At the LAK on r²SCAN geometries level, an O atom (bonded to 4 Zn; 2.39 Å from the defect) at an O vacancy holding two H (charge 0; as two H on metals; the missing O was bonded to 1 Ga and 3 Zn; nearest metals Ga at 1.6 Å, Zn at 2.1 Å, Zn at 2.2 Å, Zn at 3.0 Å and Zn at 3.5 Å) in a-GaZnO (Ga:Zn = 1:5) (remark: such values missed their lab check; a learned potential made the glass; includes a lasting rearrangement of the glass) shows a C_Q(¹⁷O) of -1.10 MHz.

At the HSE06 on r²SCAN geometries level, an O atom (bonded to 3 In and 1 Ga; 2.59 Å from the defect) at interstitial H (charge -1; as H on metal; nearest metals Ga at 1.9 Å, Ga at 2.0 Å, In at 2.0 Å, Zn at 2.6 Å and In at 3.3 Å) in amorphous 2:3:1 indium-gallium-zinc oxide (remark: such values missed their lab check; a learned potential made the glass; usually not the lowest form at this charge) shows a C_Q(¹⁷O) of 2.59 MHz.

According to HSE06 on r²SCAN geometries, an O atom (bonded to 2 Ga and 1 Zn; 2.35 Å from the defect) at interstitial H (charge -1; as H on metal; nearest metals Ga at 1.6 Å, Ga at 2.0 Å, Ga at 2.5 Å, Ga at 3.1 Å and Zn at 3.4 Å) in a-GaZnO (Ga:Zn = 2:1) (remark: such values missed their lab check; a learned potential made the glass; usually not the lowest form at this charge) has a C_Q(¹⁷O) of 5.37 MHz.

At the LAK on r²SCAN geometries level, an O atom (bonded to 3 In and 1 Ga; to 2 In and 1 Ga without the defect; 2.74 Å from the defect) at interstitial H (charge -1; as H on metal; nearest metals In at 1.8 Å, In at 2.0 Å, Ga at 3.1 Å, Ga at 3.5 Å and Ga at 3.7 Å) in a-InGaO (In:Ga = 1:1) (remark: such values missed their lab check; a learned potential made the glass; usually not the lowest form at this charge) shows a C_Q(¹⁷O) of 2.28 MHz.

According to HSE06 on r²SCAN geometries, an O atom (bonded to 3 In at 2.12 to 2.17 Å) in In2O3 with an amorphous structure (no defects, quench #6) (remark: such values missed their lab check; a learned potential made the glass) has a C_Q(¹⁷O) of 5.12 MHz.

According to HSE06 on r²SCAN geometries, an O atom (bonded to 3 In at 2.08 to 2.22 Å) in amorphous In-Ga-Zn oxide (In:Ga:Zn = 10:1:1) (defect-free, quenched sample 6) (remark: such values missed their lab check; a learned potential made the glass) has a C_Q(¹⁷O) of 4.46 MHz.

At the HSE06 on r²SCAN geometries level, an O atom (bonded to 2 In and 1 Zn; 3.87 Å from the defect) at an O vacancy with one H 3.2 Å away (charge -1; as H on metal; the missing O was bonded to 1 In, 1 Ga and 1 Zn; the metals nearest to the vacant site are In at 1.7 Å, In at 2.0 Å, In at 2.3 Å, Zn at 2.3 Å and Zn at 3.7 Å) in amorphous In-Ga-Zn oxide (In:Ga:Zn = 5:1:6) (remark: such values missed their lab check; a learned potential made the glass; the structure isn't a minimum in HSE06; metals trap two of the electrons, and in HSE06 such forms are almost never as stable as charge +1) shows a C_Q(¹⁷O) of 5.60 MHz.

According to r2SCAN, an O atom (bonded to 4 Ga; 3.67 Å from the defect) at interstitial H (charge -1; as a hydroxyl; nearest metals Ga at 2.4 Å, Ga at 2.5 Å, Ga at 2.7 Å, Ga at 3.3 Å and Ga at 3.3 Å) in Ga2O3 with an amorphous structure (remark: such values missed their lab check; a learned potential made the glass; metals trap two of the electrons; includes a lasting rearrangement of the glass; the sign means little, as η is near 1) has a C_Q(¹⁷O) of 1.83 MHz and a quadrupolar asymmetry parameter η_Q of 0.99.